DFT results

crystal, space group, system, method, remark, result
the gas-phase dissociation WO(OMe)⁻ → W(OMe)⁻ + O, -, -, ωB97M-V//ωB97X-D3(BJ), not checked against measurements; a ground state's spin is unsure, dissociation energy at 0 K 8.24 eV
Ir(111) slab with a p(2×2) array of O adatoms in threefold fcc positions (¼ monolayer), -, "Cl atom (bonded to Ir of the surface) of reacted PCl3 (split into Cl2P (on Ir and O) and Cl (on Ir)), coverage 0.98 per nm²", PBEsol ΔSCF on r2SCAN+rVV10 geometries, not checked against measurements; other products may be lower, "core-level Cl 2p3/2 binding-energy shift (relative to Cl bonded to P in gaseous PCl3, after adding the adsorbate-free surface's work function) -3.58 eV"
diamond (carbon), -, "Re_C center, in its lowest form at each charge", HSE06, -, "relaxation volume (charge +1, Fermi level at the valence band top) 14.3 Å³; relaxation volume (charge +1, Fermi level at the conduction band bottom) 15.2 Å³; slope of the formation energy with tensile biaxial strain in the (001) plane (charge +1, Fermi level at the valence band top) -741 meV/%; slope of the formation energy with tensile strain under uniaxial stress along [110] (charge +1, Fermi level at the valence band top) -367 meV/%"
gas-phase H2O activation by PtCl2(CO) through oxidative addition to yield PtH(OH)Cl2(CO), -, -, CCSD(T)//ωB97X-D3(BJ), the same calculation in ωB97M-V missed its lab check on transition metals' reaction enthalpies, reaction enthalpy at 298 K 48.6 kJ/mol
bare Ru(0001) surface, -, "(2,4-dimethylpentadienyl)(ethylcyclopentadienyl)ruthenium adsorbed on a full inhibitor layer of trimethoxy(propyl)silane (bound by Si(nPr)(OMe)3 → SiC6H15O3* + ½ H2; 1.9 per nm²), 1.57 nm² cell, gas at 10 Pa", transition-state theory on r2SCAN+rVV10, not checked against measurements; with estimated vibrations, "log10 of the equilibrium fractional coverage by the intact molecule, ignoring reactions (250 °C) -8.5"
bare Rh(111), -, "O atom (in C2CoNO3; bonded to N) of reacted Co(CO)3(NO) (split into C2CoNO3 (on Rh) and CO (on Rh)), coverage 1.01 per nm²", r2SCAN ΔSCF on r2SCAN+rVV10 geometries, not checked against measurements; other products may be lower, "initial-state part of the O 1s shift (relative to O bonded to N in gaseous Co(CO)3(NO), after adding the adsorbate-free surface's work function) 0.07 eV"
bare (-111) surface of monoclinic ZrO2, -, "reaction Zr(acac)2* + Hacac(g) → Zr(acac)3* + H* (on O) at a top Zr atom (originally bonded to 6 O), 1.33 nm² cell", ωB97M-V//r2SCAN+rVV10, not checked against measurements; a state may be metastable; crowded by its periodic images; the last uptake includes an O atom's return to its site, reaction energy of the ligand's uptake -0.46 eV
wurtzite-type AlN with dysprosium substituted on 33.3% of the cation sites, -, "stress-free, one quasi-random Al32Dy16N48 cell, single domain", HSE06, not checked against measurements, "piezoelectric constant e33 1.96 C/m²; piezoelectric constant e31 -0.77 C/m²; piezoelectric constant e15 -0.39 C/m²; piezoelectric constant e31,f of a clamped film -1.78 C/m²"
cubic Cu (copper), Fm-3m, "in shear on (001) along [110], other stresses relaxed", r²SCAN, past the first instability in r2SCAN, strain energy (at 17.5% shear strain) 77.9 meV/atom; strain energy (at 21% shear strain) 103.2 meV/atom; strain energy (at 24.5% shear strain) 128.4 meV/atom; strain energy (at 28% shear strain) 152.8 meV/atom
180° DW on (010) in o-HfO2 (Pca21), -, "with the tetragonal pattern kept and the polar layers in register, strained across the polar axis by 0% along a and -1.5% along b", r2SCAN+rVV10, -, mean bond length of Hf (inside a domain) 2.137 Å; mean bond length of Hf (at the wall) 2.154 Å; mean bond length of Hf (at the moving wall's transition state) 2.220 Å
"GeH4 adsorbed on bare TiSi2(001), Strukturbericht type C54", -, "coverage 0.64 per nm², intact", r2SCAN+rVV10, "partly dissociated, with a bond stretched by over 18%; the thin slab distorts; the surface is metastable, as it has a lower form; at best metastable, as a reacted form is lower in r2SCAN+rVV10", deformation energy of the surface 0.31 eV; deformation energy of the adsorbate 2.33 eV; interaction energy of the deformed adsorbate and surface -3.22 eV; nonlocal dispersion term of the adsorption energy -0.24 eV; zero-point energy change on adsorption -0.03 eV; highest harmonic wavenumber of the adsorbate 2020 cm-1
diamond cubic elemental silicon, Fd-3m, "Mg_Si center, charge 0, spin 1, about C3v symmetry, nucleus: Mg with 4 Si at 2.49 to 2.61 Å, part of the defect, 2.58 Å from the atom with the most spin", HSE06, -, net spin on the atom (in its Voronoi cell) 0.226 electrons; net s spin on the atom (in its PAW sphere) -0.003 electrons; net p spin on the atom (in its PAW sphere) 0.038 electrons; net d spin on the atom (in its PAW sphere) 0.007 electrons